Simulation summary

dititanium nitride [P4₂/mnm, tetragonal], Ga dissolved, chemical potentials bounded by the elemental phases or spontaneous vacancy formation, competing compounds not considered | r²SCAN (remark: this method missed its lab check; this route is in doubt) | Q (V_Ti mechanism, equilibrium, Ti-rich, from the most stable site): 6.62 eV | N-rich equilibrium activation enthalpy of diffusion via V_Ti, with its most stable site as the zero of energy: 3.56 eV